DFT results

compound & space group & case & method & result \\
\hline
ZnGa4As4S & R3m & - & DD-RSH-CAM with spin-orbit coupling & theoretical band gap E$_{g}$ 1.5 eV \\
rhombohedral SnP$_{2}$Se$_{6}$ & No. 146 & - & r²SCAN+rVV10 & bulk modulus 22 GPa \\
In2TeS4 & I4/m & - & DFT-HSE06 & valence-band N$_{v}$*K* at the HSE06 level 2.9; m$_{h}$* in the lightest direction (HSE06) 2.31 mₑ; largest principal hole effective mass (HSE06) 4.98 mₑ; smallest HSE06 direct gap between the top two valence bands near the band edge 0.37 eV; assured hole Fermi surface complexity factor (HSE06) 2.3; assured hole density-of-states effective mass (HSE06) 4.42 mₑ \\
wurtzite-derived MgGeN$_{2}$ & - & temperature: 300, mass of: Ge, mass: 28.0 & Boltzmann equation in r²SCAN, with Ge's mass set to 28 & r2SCAN Boltzmann-transport lattice thermal conductivity κ$_{lat}$ at 300 K, averaged over x, y and z, with the mass of one element artificially changed 77.18 W/m·K; largest principal value of the r2SCAN BTE lattice thermal conductivity tensor at 300 K with the mass of one element artificially altered 78.39 W/m·K; r2SCAN BTE phonon thermal conductivity κ$_{ph}$ in the direction of poorest heat conduction at 300 K, with one element assigned a different mass 76.49 W/m·K; ratio of maximum to minimum directional lattice thermal conductivity at 300 K from the Boltzmann transport equation with r2SCAN and an altered atomic mass for one element 1.02; orientationally averaged lattice thermal conductivity κ$_{l}$ at 300 K with monoisotopic elements and mass substitution on one species (Peierls–Boltzmann equation, r2SCAN) 83.25 W/m·K; mean fractional linewidth ⟨Γ/ω⟩ at T = 300 K from the phonon BTE (r2SCAN, one element assigned a different mass) 0.40 % \\
monoclinic Lu$_{3}$CO$_{2}$ & No. 15 & - & DFT-r2SCAN & ρ 11.63 g/cm^3; energy above the lowest-energy combination of other phases 8 meV per atom; E$_{coh}$ 6.74 eV atom⁻¹; DOS at the Fermi level 0.18 per eV per atom \\
rhombohedral InSiSe$_{3}$ & No. 148 & - & r²SCAN+rVV10 & heat of formation -0.6 eV atom⁻¹ \\
orthorhombic K$_{2}$Ni$_{3}$Se$_{4}$ & No. 70 & - & r²SCAN+rVV10 & net magnetic moment μ 0.0 μB per atom \\
orthorhombic Nb$_{2}$B$_{3}$ & No. 63 & - & DFT-r2SCAN & ρ 7.19 g/cm^3; energy above the lowest-energy combination of other phases -7 meV per atom; E$_{coh}$ 7.11 eV atom⁻¹; DOS at the Fermi level 0.27 per eV per atom \\
rhombohedral LaThCo$_{4}$ & No. 160 & - & DFT-r2SCAN & heat of formation 0.0 eV atom⁻¹ \\
ZrGeO4 & I41/a & - & DFT-r2SCAN & net magnetic moment μ 0.0 μB per atom \\
Mn2OF3 & Imma & - & r²SCAN+U & G 42 GPa; Young's modulus E 113 GPa \\
CaP & P-62m & - & a model fitted to full electron-phonon transport (PBEsol, on bands fitted to HSE06's, with spin-orbit coupling) & highest direction-averaged hole power factor (PF), modeled by a fit to full matrix elements 5.9 μW/(cm K²) \\
cubic Sc$_{3}$Al$_{5}$O$_{12}$ & No. 230 & temperature: 300, grain: 20, mass of: Sc, mass: 138.9 & Boltzmann equation in r²SCAN, with Sc's mass set to 138.9 & mean fractional linewidth ⟨Γ/ω⟩ at T = 300 K from the phonon BTE (r2SCAN, one element assigned a different mass) 2.57 % \\
tetragonal ordered PbZr$_{0.5}$Ti$_{0.5}$O$_{3}$ & No. 99 & - & r²SCANh & theoretical E$_{g}$ (direct) 4.02 eV; theoretical E$_{g}$ (with SOC) 3.23 eV; ρ 7.88 g/cm^3; energy above the lowest-energy combination of other phases 24 meV per atom \\
orthorhombic Sc$_{2}$GaTe & No. 63 & - & DFT-HSE06 & volume per atom 22 Å³/atom \\
rhombohedral HgGa$_{2}$Se$_{2}$ & No. 166 & - & DFT-HSE06 & theoretical band gap E$_{g}$ 1.7 eV \\
cubic IrCuAl$_{2}$ & No. 225 & - & DFT-r2SCAN & ρ 9.66 g/cm^3; energy above the lowest-energy combination of other phases 85 meV per atom; E$_{coh}$ 5.19 eV atom⁻¹; DOS at the Fermi level 0.34 per eV per atom \\
orthorhombic Y$_{2}$In$_{3}$ & No. 43 & - & DFT-r2SCAN & ρ 6.63 g/cm^3; energy above the lowest-energy combination of other phases 19 meV per atom; E$_{coh}$ 3.69 eV atom⁻¹; DOS at the Fermi level 0.67 per eV per atom \\
orthorhombic KSrVO$_{4}$ & No. 62 & - & DFT-HSE06 & theoretical E$_{g}$ (direct) 5.52 eV; theoretical E$_{g}$ (with SOC) 5.52 eV \\
Sc3SiS2 & Immm & - & DFT-r2SCAN & ρ$_{el}$-ph (T = 300 K, lowest-resistivity direction) 15.46 micro-ohm cm \\
rhombohedral Ba$_{3}$(AsO$_{4}$)$_{2}$ & No. 166 & - & DFT-r2SCAN & a-axis lattice thermal conductivity at 300 K (r2SCAN, phonon BTE) 1.34 W/m·K; κ$_{ph}$(300 K) parallel to b from the Peierls–Boltzmann equation at the r²SCAN level 1.34 W/m·K; lattice contribution to the c-axis thermal conductivity at 300 K from Boltzmann transport theory at the r2SCAN level 1.65 W/m·K; thermal-conductivity-weighted median phonon mean free path at 300 K from r2SCAN BTE calculations 7.7 nm; average lattice thermal conductivity κ$_{L}$ at 300 K without isotope scattering (Boltzmann transport equation, r2SCAN) 1.44 W/m·K; four-phonon contribution to the total scattering rate of heat-carrying phonons at 300 K (BTE, r2SCAN) 25.0 % \\
orthorhombic In$_{5}$As$_{3}$S$_{3}$ & No. 25 & - & HSEsol & theoretical E$_{g}$ (direct) 0.97 eV; theoretical E$_{g}$ (with SOC) 0.95 eV; ρ 4.86 g/cm^3; energy above the lowest-energy combination of other phases 45 meV per atom \\
Mn5O8 & C2/m & - & DFT-r2SCAN & bulk modulus 161 GPa \\
SmV2O6(IO3) & Pbcm & - & Boltzmann equation in r²SCAN & fraction of the phonon thermal conductivity carried by interband tunneling at 300 K (r2SCAN BTE) 25.22 %; mean phonon Γ/ω (r2SCAN, 300 K) 2.8 % \\